Q: What does SevenNet-l3i5 (machine-learned potential) give for CrTi2 (No. 63)?
A: The formation energy per atom is -0.1 eV per atom.

Task: estimate the PBEsol result for Mg3Sc3Zn2Al (P-62m).
Answer: calculated VBM–CBM gap 0.0 eV

Task: estimate the MACE-MPA-0 (machine-learned potential) result for AgBiSe3Sr (No. 63).
Answer: formation energy per atom -0.8 eV per atom

Task: estimate the LDA result for CaNbO3 (R3c).
Answer: density of electronic states g(E) within roughly 0.2 eV on either side of the Fermi level 0.325 states/eV per atom

Task: estimate the r2SCAN result for O6Pb2SnTi (No. 99).
Answer: calculated VBM–CBM gap 2.0 eV

Task: estimate the r2SCAN+rVV10 result for In4N2PAs (I-4) (-1.5% biaxial strain in the (001) plane).
Answer: atomic volume 20 Å³/atom

Q: What does HSE06 give for BaSr2NiO4 (C2/c) (at 2.5 GPa) (remark: without LO-TO splitting)?
A: The highest-frequency Γ mode without LO–TO splitting is 640 cm^-1.

Task: estimate the PET-OMAD-S (machine-learned potential) result for ScIn2Al (P4/mmm) (on the lattice of YIn2Al).
Answer: lowest zone-center optical phonon frequency (negative if imaginary) 75.04 cm^-1